Formula & Space group & Method & Result \\
\hline
BiMg2MnO6 & Cmcm & r²SCAN+U & per-atom electron population of the occupied Bi(6s) states 1.7; occupied Bi 6s band center relative to the valence band maximum -8.89 eV; per-atom electron population of the occupied Bi(6p) states 1.4; occupied Bi 6p band center relative to the valence band maximum -3.79 eV; per-atom electron population of the occupied Mn(3d) states 4.8; occupied Mn 3d band center relative to the valence band maximum -4.55 eV \\
TbPdGa$_2$ & Cmcm & r²SCAN & per-atom electron population of the occupied Ga(4p) states 2.2; centroid of the occupied Ga 4p PDOS (E$_{F}$ = 0) -2.82 eV \\